gaseous Se(SMe)2, name: bis(methanethiolato)selenium
functional: ωB97M-V//ωB97X-D3(BJ)
S 3p share of the orbital emptied by vertical ionization: 46 %
Se 4p share of the orbital emptied by vertical ionization: 44 %
root-mean-square radius of the orbital emptied by vertical ionization: 2.0 Å

clean Ge(001)-(2×1) surface, reaction GeCl4(g) → GeCl3* + Cl* (dissociative adsorption; the two halves go to facing atoms of two dimer rows) at whichever two nearby dimer atoms give the lowest path (bare Ge and bare Ge), surface cell area 2.56 nm²
functional: r²SCAN+rVV10
remark: this method missed its lab check on barriers; a barrierless path may exist
activation barrier (from the adsorbed state): 0.19 eV
transition-state energy (relative to the separated reactants): -0.27 eV
reverse barrier: 1.79 eV
overall barrier (largest rise from any state to a later one): 0.19 eV

the reaction CHNH2* → CNH2* + H* on Al-terminated γ-TiAl(110)
functional: optB88-vdW//rev-vdW-DF2
remark: the same calculation in rev-vdW-DF2 missed its lab check
activation barrier from the adsorbed reactant: 0.36 eV

MeSH adsorbed on bare Ru(0001), coverage 0.99 per nm², intact
functional: r²SCAN+rVV10
remark: at best metastable, as a reacted form is lower in r2SCAN+rVV10
shortest bond from adsorbate S to surface Ru: 2.31 Å
largest change in S-H bond length on adsorption: 0.018 Å
largest change in S-C bond length on adsorption: 0.009 Å
largest change in C-H bond length on adsorption: 0.004 Å

elementary step CH3N(CH2)CH2CN(CH)CH3* → CH3N(CH)CH2CN(CH)CH3* + H* at the Al/Co-terminated (110) surface of CoAl
functional: harmonic transition-state theory on optB88-vdW//rev-vdW-DF2
remark: the same calculation in rev-vdW-DF2 missed its lab check on barriers
log10 of the forward rate constant in s⁻¹ (200 °C): 8.1
log10 of the forward rate constant in s⁻¹ (300 °C): 9.0
log10 of the forward rate constant in s⁻¹ (400 °C): 9.6
log10 of the backward rate constant in s⁻¹ (300 °C, per site at unit coverages): 7.3

quartz (silica) [No. 154], As-on-Si substitution (As_Si), charge-state-specific ground-state geometry
functional: HSE
remark: not checked against measurements
lowest principal value of the elastic dipole (positive if it expands the crystal) (charge -1, Fermi level at the valence band top): 1.1 eV
middle principal value of the elastic dipole (positive if it expands the crystal) (charge -1, Fermi level at the valence band top): 4.0 eV
highest principal value of the elastic dipole (positive if it expands the crystal) (charge -1, Fermi level at the valence band top): 7.8 eV

amorphous multicomponent oxide with In, Ga and Zn cations in a mole ratio of 1:1:2, Ga atom (bonded to 5 O; to 4 O without the defect; 3.14 Å from the defect) at an O vacancy holding one H (charge -1; as H on metal; the missing O was bonded to 2 Ga and 1 Zn; nearest metals In at 1.8 Å, Zn at 2.1 Å, Ga at 2.7 Å, In at 3.0 Å and Ga at 3.1 Å)
functional: r²SCAN
remark: not checked against measurements; a learned potential made the glass; it may ionize in a larger cell; metals trap two of the electrons, and in HSE06 such forms are almost never as stable as charge +1; without the cell's charged background, about 0.2 eV higher per unit of positive charge; with the core hole its sign may differ
initial-state Ga 1s binding-energy shift (relative to its element's mean in the defect-free film): -0.32 eV
initial-state Ga 1s binding-energy shift (relative to the same atom without the defect): -0.61 eV

oxidative addition Ni(CO)3(g) + CH3OH(g) → NiH(CH3O)(CO)3(g)
functional: PW6B95-D3(BJ)//ωB97X-D3(BJ)
remark: the same calculation in ωB97M-V missed its lab check on activation energies; a far lower saddle may exist
activation enthalpy at 298 K (from separated reactants, singlet path): 180.8 kJ/mol

amorphous In-Ga-Zn oxide (In:Ga:Zn = 1:4:1), O atom (bonded to 3 Ga at 1.81 to 1.98 Å), defect-free, quenched sample 1
functional: r²SCAN
remark: such values missed their lab check; a learned potential made the glass; the sign means little, as η is near 1
quadrupole coupling C_Q of ¹⁷O: 4.16 MHz
field-gradient asymmetry η: 0.93

ferroelectric lithium tantalate [No. 161], W-on-Li substitution (W_Li)
functional: DD-RSH-CAM
distance from the W atom to its nearest neighbour, O (charge +5): 1.82 Å
displacement of the W atom from the lattice site (charge +5): 0.16 Å
distance from the W atom to its nearest neighbour, O (charge +4): 1.83 Å
displacement of the W atom from the lattice site (charge +4): 0.19 Å
distance from the W atom to its nearest neighbour, O (charge +3): 1.96 Å
displacement of the W atom from the lattice site (charge +3): 0.21 Å

InGaZnO4 (amorphous), O atom (bonded to 2 In, 1 Ga and 1 Zn; 3.01 Å from the defect) at an O vacancy holding one H (charge +1; as H on metal; the missing O was bonded to 2 In and 1 Zn; nearest metals In at 2.1 Å, In at 2.1 Å, Zn at 2.3 Å, Ga at 2.9 Å and Zn at 3.1 Å)
functional: LAK on r²SCAN geometries
remark: such values missed their lab check; a learned potential made the glass; the structure isn't a minimum in HSE06; the sign means little, as η is near 1
quadrupole coupling C_Q of ¹⁷O: -2.43 MHz

free pair of neutral rubidium and silver atoms, lowest-energy state found, zero impact parameter, as a function of c.m. collision energy
functional: scalar-relativistic Hartree-Fock
remark: not checked against measurements
distance of closest approach (at 1000 eV): 0.672 Å
distance of closest approach (at 3000 eV): 0.4746 Å

tetragonal (P42/nmc) phase of ZrO2 doped with Ba on 3.12% of cation sites, with 1.56% of the O sites vacant for charge compensation, polar-phase (111) in-plane lattice, ε∥ = -1%, this phase in its lowest-energy epitaxial orientation, single quasirandom Zr31BaO63 supercell
functional: DFT-LDA
remark: the same calculation in r2SCAN+rVV10 missed its lab check
energy relative to the polar Pca21 film: 3.0 meV per formula unit

monoclinic hafnium oxide [No. 14], Mo at an interstitial site (Mo_i), charge -1, spin 1/2, about C1 symmetry, nucleus: O with 4 Hf at 2.16 to 2.25 Å, 3.04 Å from the atom with the most spin
functional: HSE
net p spin on the atom (in its PAW sphere): 0.019 electrons

diamond (carbon), substitutional Ge (Ge_C), uncharged
functional: PBEsol (partly with r²SCAN force constants) + T-matrix and Boltzmann transport
remark: the same calculation in r2SCAN missed its lab check
threshold defect concentration (lowering the lattice thermal conductivity at 300 K by 10%): 1.4e+18 cm⁻³
threshold defect concentration (lowering the lattice thermal conductivity at 300 K by 50%): 2.3e+19 cm⁻³

indium arsenide, Sr-on-In substitution (Sr_In)
functional: r²SCAN+rVV10
distance from the Sr atom to its nearest neighbour, As (charge 0): 2.88 Å
displacement of the Sr atom from the lattice site (charge 0): 1.12 Å
distance from the Sr atom to its nearest neighbour, As (charge -1): 2.90 Å
displacement of the Sr atom from the lattice site (charge -1): 0.98 Å

4H-SiC(0001) with bilayer-height steps and H termination away from the reaction site, reaction CH3* + H* → CH2* + H2(g) (elimination from an adsorbed fragment; the group's H leaves with the other site's H) at an atom of a step's edge and the lower terrace's nearest (C-CH3 and Si-H), surface cell area 2.62 nm²
functional: transition-state theory on HSE06-D3(BJ)//r²SCAN+rVV10
remark: not checked against measurements
log10 of the rate constant of crossing the barrier in s⁻¹ (1100 °C): 0.8
log10 of the rate constant of crossing the barrier in s⁻¹ (1350 °C): 2.7
log10 of the rate constant of crossing the barrier in s⁻¹ (1600 °C): 4.1

surface step CH3CO* + O* → CH2CO* + OH* on the (0001) face of cobalt
functional: rev-vdW-DF2
remark: this method missed its lab check
activation barrier from the separately adsorbed reactants: 1.19 eV

wurtzite GaN with 16.7% Y on the cation sublattice, (0001)-oriented film at +2% epitaxial strain, biaxial, one Ga40Y8N48 special quasirandom structure, uniform switching through the hexagonal layered (h-BN-type) phase
functional: r²SCAN+rVV10
remark: not checked against measurements
switching barrier: 361.0 meV per formula unit
energy of the reversed state relative to the start, with the dopants left in place: 1.0 meV per formula unit

amorphous In-Zn oxide (In:Zn = 2:1), O atom (bonded to 2 In and 2 Zn; 3.16 Å from the defect) at an O vacancy (charge +2; the missing O was bonded to 1 In and 3 Zn; nearest metals Zn at 2.0 Å, Zn at 2.0 Å, Zn at 2.3 Å, In at 2.7 Å and In at 3.3 Å)
functional: LAK on r²SCAN geometries
remark: such values missed their lab check; a learned potential made the glass
quadrupole coupling C_Q of ¹⁷O: 0.86 MHz

amorphous indium-gallium oxide (1:1 In:Ga), In atom (bonded to 6 O at 2.02 to 2.47 Å), quenched sample no. 1, free of defects
functional: HSE06 on r²SCAN geometries
remark: such values missed their lab check, which had only other elements; a learned potential made the glass
quadrupole coupling C_Q of ¹¹⁵In: -298 MHz

gas-phase reaction WEtCl5 → WCl5 + Et
functional: a collision-limit estimate on CCSD(T)//PBE0-D3(BJ)
remark: not checked against measurements; spin-orbit coupling is treated only roughly
log10 of an upper bound on the high-pressure rate constant in s⁻¹ (200 °C): 9.0
log10 of an upper bound on the high-pressure rate constant in s⁻¹ (300 °C): 10.8
log10 of an upper bound on the high-pressure rate constant in s⁻¹ (400 °C): 12.0

tetragonal (P42/nmc) ZrO2 with Al on 6.25% of the cation sites and compensating vacancies on 1.56% of the O sites, clamped to the polar phase's (001) plane at +1% biaxial strain, in its own lowest orientation, one quasi-random Zr30Al2O63 cell
functional: r²SCAN+rVV10
remark: not checked against measurements; the tetragonal cell is distorted, and is tetragonal only on average
mean optical permittivity: 4.89

electron-impact cracking of ZnH(NH2) gas to ZnH⁺ + NH2 + 2e⁻
functional: B2GP-PLYP-D3(BJ)//ωB97X-D3(BJ)
remark: not checked against measurements
thermochemical threshold energy at 0 K: 11.47 eV